Simulation summary

- ordered Hf$_{0.5}$Ti$_{0.5}$TaSi$_4$ (Pm), neutral Ta vacancy (site 1 of 2), 24 atoms per supercell: PBE D(E) averaged from about 0.4 eV below to about 0.4 eV above E$_F$ 0.267 states/eV per atom
- InTe, 2D slab: HSE06 computed max. energy gap near E$_F$ 2.322 eV, computed gap between the highest occupied and lowest unoccupied levels 2.322 eV
- beta-Ge$_3$N$_4$, neutral Cu at an interstitial site, 28-atom cell, N-rich growth conditions: PBEsol (remark: doubtful: it includes the strain energy of another functional's geometry) E$_f$ 3.03 eV
- Ga$_2$SbBi (11-20) surface (R3m), 8.9 Å slab: PBE E$_{surf}$ 0.36 J/m2